Calculated properties

GeSi2N4 in Pm, +1% biaxial strain in (100), no Poisson relaxation by DFT (PBEsol) (remark: doubtful) → energy difference ΔE with respect to the unstrained lattice 3.104 meV per atom
BiFe2AlO6 in R3 by r2SCAN meta-GGA → magnetic moment per atom 0.00 Bohr magnetons per atom